Mg2RhAu(110) in #123, 9.1 Å thick film; HSE (remark: doubtful: it includes the strain energy of another functional's geometry); surface energy: 1.25 J/m2
NaBaAgSnS4 in #82, As(S), 6.25% As-doped; r²SCAN; lattice constant a: 7.136 Å; lattice constant c: 8.149 Å; mean distance from the doped site to its 3 nearest neighbours: 2.677 Å; change in volume per atom: 0.339 %
RhPt2Cu8 in #12; MACE-MPA-0 (machine-learned potential); volume: 13.0 Å³/atom
GaBP2 in #115, Bi(P), 1 out of 16; CAM-B3LYP; calculated widest gap near the Fermi level: 3.468 eV; calculated gap between filled and empty levels: 3.468 eV
Hf3GeO8 in #10, neutral V(Hf) (site 1 of 2), 24-atom supercell; DFT-LDA; net spin moment of the cell: 4 μB; largest spin moment on one atom: 0.852 μB
ordered HfSe1.4Te0.6 in #8; HSE06+D3(BJ); calculated widest gap near the Fermi level: 0.341 eV; calculated gap between filled and empty levels: 0.341 eV
Fe3Al2B2 in #65; GGA-PBEsol; longitudinal speed of sound in a polycrystal: 7.900 km/s; transverse speed of sound in a polycrystal: 4.629 km/s; elastic Debye temperature: 719.3 K
Co7Cu in #225, neutral Co(Cu), 32-atom supercell; DFT-LDA; density of states within about 0.4 eV of the Fermi level: 1.270 states/eV per atom; spin polarisation near the Fermi level: -58.34 %; net spin moment of the cell: 45.45 μB; largest spin moment on one atom: 1.596 μB
LaHf2Pd9 in #123, neutral V(Pd) (site 3 of 4), 24-atom simulation cell, with respect to the elemental phases; GGA-PBEsol; formation energy: 2.50 eV
CoSI in C2/m, sheet, 1 layer; rev-vdW-DF2; electron affinity: 4.70 eV
Cr3HfTi2N6 in P3m1, neutral N vacancy (site 4 of 6), 48-atom cell; PBEsol+DMFT; largest lasting moment of a d shell in the paramagnet: 2.917 μB; largest instantaneous moment of a d shell: 3.209 μB
Cu3AsS4 in #215, Cd(As), 1 out of 4; GGA-PBEsol; density of states within about 0.4 eV of the Fermi level: 0.456 states/eV per atom
Ti6Fe4AlIn in I4/mmm; GGA-PBEsol; formation energy: -0.37 eV/atom
Si8C7Ge in #25; GGA-PBEsol; density of states within about 0.4 eV of the Fermi level: 0.075 states/eV per atom
Tl2Cu2SnSe4 in #42; r2SCAN+SOC; calculated band gap: 0.20 eV
Ta3W4(001) in #139, 11.3 Å thick film; PET-MAD-S 1.6 (machine-learned potential); surface energy: 3.15 J/m2